## MgPbSeTe in R3m
PET-OMAD-S (machine-learned potential) results
incompressibility: 49 GPa

## BiOsNb in F-43m
MS2 results
mean atomic volume: 20.5 A^3/atom

## Hf4Ti in R-3m
r2SCAN results
remark: doubtful
E_f: 0.12 eV per atom

## CdSrAg2Cl6 in R3
r2SCAN results
remark: doubtful
hole conductivity effective mass (directional harmonic mean): 1.860 m₀

## LuZnNO in P4/mmm
PBEsol results
lowest zone-centre optic mode frequency (negative when imaginary): -124.6 cm-1

## Ag2Au3 in C2/m, +2.4% biaxial (001) strain at constant perpendicular cell length
PBEsol results
lowest zone-centre optic mode frequency (negative when imaginary): 59.14 cm-1

## MgKRbH4 in I4mm, at 10 GPa
PET-OMAD-S (machine-learned potential) results
mean atomic volume: 12.4 A^3/atom

## ferroelectric NaNO2, at 5 GPa
PBEsol+D3 results
remark: without LO-TO splitting
top zone-centre optical mode: 1344 cm-1
experiment: NaNO2 (ferroelectric, Imm2) at ambient pressure: highest zone-centre phonon = 1320 cm⁻¹ (298 K, nu1 internal mode, A1; only TO frequencies listed)

## Nb2FeNiSn2 in I-42d
LDA results
remark: doubtful: it includes the strain energy of another functional's geometry
E_f: -0.36 eV per atom

## Ga2TeS in P6_3mc, at 2 GPa
HSE06+D3 results
lattice parameter along the a axis: 3.798 Å
c-axis lattice parameter: 15.85 Å
ρ_calc: 5.015 g/cm^3
avg. NN distance rNN: 2.450 Å
minimum distance from S to its nearest neighbors: 2.395 Å
longest S bond length in the first coordination shell: 2.395 Å

## SiSn in R-3m
r2SCAN results
density of states N(E) averaged over approximately EF ± 0.2 eV: 0.181 states/eV per atom
average Fermi velocity: 4.490 10⁵ m/s

## CsKCaBrI3 in Imm2
MACE-MPA-0 (machine-learned potential) results
E_f: -1.79 eV per atom